{"formula": "SrIrTeO₆", "sg": "P312, trigonal", "case": "(0001) surface, outermost layer half a plane of Sr, subsurface 3 O", "xc": "DFT (r2SCAN)", "moment within spheres of topmost atoms (Ir) [μB]": 0.43}
{"formula": "ZrVSi", "sg": "P4/nmm", "case": "(100) surface, ending in ZrVSi over ZrVSi", "xc": "DFT (r2SCAN)", "moment within spheres of topmost atoms (V) [μB]": 1.46}
{"formula": "CaMn₂As₂", "sg": "P-3m1, trigonal", "case": "(11-21) surface, outermost layer Mn, subsurface As", "xc": "DFT (r2SCAN)", "moment within spheres of topmost atoms (Mn) [μB]": 4.14}
{"formula": "Ba₃MgRu₂O₉", "sg": "P6₃/mmc, hexagonal", "case": "(0001) surface, outermost layer half a plane of Mg, subsurface 3 O", "xc": "DFT (r2SCAN)", "moment within spheres of topmost atoms (Ru) [μB]": 1.32}
{"formula": "GdH3", "sg": "P-3c1", "case": "(10-11) surface, ending in 2 H over H and Gd", "xc": "DFT (r2SCAN)", "moment within spheres of topmost atoms (Gd) [μB]": 6.82}
{"formula": "Zr₄Co₂In₄Sn", "sg": "P2/m, monoclinic", "case": "(10-1) surface, outermost layer In, subsurface In", "xc": "DFT (r2SCAN)", "moment within spheres of topmost atoms (Co) [μB]": 0.96}
{"formula": "Zr₂VFe₃", "sg": "R-3m, rhombohedral", "case": "(01-12) surface, outermost layer half a plane of VFe, subsurface Zr", "xc": "DFT (r2SCAN)", "moment within spheres of topmost atoms (Fe) [μB]": 2.54, "moment within spheres of topmost atoms (V) [μB]": 2.10, "moment within spheres of topmost atoms (Zr) [μB]": 0.48}
{"formula": "BaMoF6", "sg": "P-1", "case": "(01-1) surface, ending in F over F, F and BaMo", "xc": "r2SCAN+U", "moment within spheres of topmost atoms (Mo) [μB]": 1.07}
{"formula": "Ag₃MgF₆", "sg": "P2₁/c, monoclinic", "case": "(010) surface, outermost layer half a plane of F, subsurface half a plane of F, Ag, F, AgMg, F, Ag, 2 F, 2 F and Ag", "xc": "DFT (r2SCAN)", "moment within spheres of topmost atoms (Ag) [μB]": 0.49}
{"formula": "Y6FeSb2", "sg": "P-62m", "case": "(10-10) surface, ending in Y over Sb and Y", "xc": "r2SCAN+rVV10", "moment within spheres of topmost atoms (Fe) [μB]": 2.69}
{"formula": "Ba₃Cr₂MoO₉", "sg": "P6₃/mmc, hexagonal", "case": "(11-20) surface, outermost layer 2 O, subsurface O", "xc": "r2SCAN+U", "moment within spheres of topmost atoms (Cr) [μB]": 2.22}
{"formula": "K₆Co₂O₇", "sg": "P2₁/c, monoclinic", "case": "(001) surface, outermost layer O, subsurface K and CoO", "xc": "r2SCAN+U", "moment within spheres of topmost atoms (O) [μB]": 0.57, "moment within spheres of topmost atoms (Co) [μB]": 2.85}
{"formula": "Zr₂NiAl₃", "sg": "R-3m, rhombohedral", "case": "(01-12) surface, outermost layer half a plane of Al, subsurface Zr", "xc": "DFT (r2SCAN)", "moment within spheres of topmost atoms (Zr) [μB]": 0.06, "moment within spheres of topmost atoms (Ni) [μB]": 0.27}
{"formula": "Ruddlesden–Popper La₄Co₃O₁₀", "sg": "P2₁/c, monoclinic", "case": "(10-1) surface, outermost layer half a plane of Co, subsurface O", "xc": "DFT (r2SCAN)", "moment within spheres of topmost atoms (Co) [μB]": 2.12}
{"formula": "FeNbF₆", "sg": "P-1, triclinic", "case": "(01-1) surface, outermost layer F, subsurface 2 F", "xc": "r2SCAN+U", "moment within spheres of topmost atoms (Nb) [μB]": 0.42, "moment within spheres of topmost atoms (Fe) [μB]": 3.40}
{"formula": "NiSeO₄", "sg": "Cmcm, orthorhombic", "case": "(110) surface, outermost layer O, subsurface Se and 2 O", "xc": "r2SCAN+U", "moment within spheres of topmost atoms (Ni) [μB]": 1.67}
{"formula": "MnPd₄", "sg": "I4/m, tetragonal", "case": "(110) surface, outermost layer half a plane of Mn, subsurface Pd", "xc": "DFT (r2SCAN)", "moment within spheres of topmost atoms (Mn) [μB]": 4.26}
{"formula": "Sr₂TiMoO₆", "sg": "C2/m, monoclinic", "case": "(100) surface, outermost layer 2 O, subsurface Sr₂TiMoO₂", "xc": "r2SCAN+U", "moment within spheres of topmost atoms (Mo) [μB]": 0.83}
{"formula": "Ba₂MgReO₆", "sg": "Fm-3m, cubic", "case": "(111) surface, outermost layer half a plane of Mg, subsurface BaO₃", "xc": "DFT (r2SCAN)", "moment within spheres of topmost atoms (Re) [μB]": 0.37}
{"formula": "CrOBr", "sg": "Pmmn", "case": "(001) surface, ending in Br over Cr", "xc": "r2SCAN+U+rVV10", "moment within spheres of topmost atoms (Cr) [μB]": 2.47}
{"formula": "CaRu₂O₆", "sg": "P-31m, trigonal", "case": "(10-11) surface, outermost layer half a plane of Ca, subsurface O", "xc": "DFT (r2SCAN)", "moment within spheres of topmost atoms (Ru) [μB]": 0.23}
{"formula": "La₂CoMnO₆", "sg": "R-3, rhombohedral", "case": "(11-20) surface, outermost layer O, subsurface O and O", "xc": "r2SCAN+U", "moment within spheres of topmost atoms (Mn) [μB]": 2.67, "moment within spheres of topmost atoms (Co) [μB]": 2.47}
{"formula": "MnB4", "sg": "Immm", "case": "(110) surface, ending in 2 B over Mn", "xc": "DFT (r2SCAN)", "moment within spheres of topmost atoms (Mn) [μB]": 0.48}
{"formula": "Ni₂Pd₅", "sg": "I4/mmm, tetragonal", "case": "(101) surface, outermost layer Pd, subsurface Ni", "xc": "DFT (r2SCAN)", "moment within spheres of topmost atoms (Pd) [μB]": 0.32, "moment within spheres of topmost atoms (Ni) [μB]": 1.10}
{"formula": "columbite-type NiV₂O₆", "case": "(010) surface, outermost layer 2 O, subsurface 4 O", "xc": "r2SCAN+U", "moment within spheres of topmost atoms (Ni) [μB]": 1.63}
{"formula": "NiTi₂S₄", "sg": "C2/m, monoclinic", "case": "(100) surface, outermost layer half a plane of Ni, subsurface 2 S", "xc": "DFT (r2SCAN)", "moment within spheres of topmost atoms (Ni) [μB]": 0.19, "moment within spheres of topmost atoms (Ti) [μB]": 0.21}
{"formula": "perovskite CuSeO₃", "case": "(110) surface, outermost layer O, subsurface Se, O, O and 2 Cu", "xc": "DFT (r2SCAN)", "moment within spheres of topmost atoms (Cu) [μB]": 0.62}
{"formula": "Sc₂V₄O₉", "sg": "P2/c, monoclinic", "case": "(001) surface, outermost layer V, subsurface 3 O and Sc", "xc": "r2SCAN+U", "moment within spheres of topmost atoms (V) [μB]": 1.27}
{"formula": "Cr₃Rh", "sg": "Pm-3n, cubic", "case": "(111) surface, outermost layer half a plane of Cr, subsurface Rh", "xc": "DFT (r2SCAN)", "moment within spheres of topmost atoms (Cr) [μB]": 3.44}
{"formula": "Rb₂CuBr₂Cl₂", "sg": "Cmce, orthorhombic", "case": "(110) surface, outermost layer half a plane of Cl, subsurface half a plane of Br, half a plane of Rb, half a plane of Cu, half a plane of Rb, half a plane of Br, half a plane of Cl and Cl", "xc": "r2SCAN+rVV10", "moment within spheres of topmost atoms (Cu) [μB]": 0.55}
{"formula": "Y5Fe2Te2", "sg": "Cmcm", "case": "(010) surface, ending in 2 Y over Fe", "xc": "r2SCAN+rVV10", "moment within spheres of topmost atoms (Fe) [μB]": 2.39}
{"formula": "EuBi2S4", "sg": "Pnma", "case": "(001) surface, ending in S over BiS", "xc": "DFT (r2SCAN)", "moment within spheres of topmost atoms (Eu) [μB]": 6.69}